| Formula | Space group | Method | Elastic Debye temperature [K] |
|---|---|---|---|
| rhombohedral AsCaLaSe | R3m | PBEsol | 288.7 |
| tetragonal dicobalt boride | I4/mmm | r²SCAN | 432.5 |
| monoclinic AgF8La2 | C2/m | PBEsol | 256.2 |
| orthorhombic In3S2Se2 | Imma | PET-MAD-S 1.6 (machine-learned potential) | 194.8 |
| orthorhombic AlGa4PSb4 | Imm2 | PBEsol | 282.0 |
| monoclinic Ge2O10Sb3 | C2/m | SevenNet-l3i5 (machine-learned potential) | 429.3 |
| AlGa3S4Se2 | Cm | r²SCAN | 285.6 |
| orthorhombic Pt5W | Cmmm | PBEsol | 296.1 |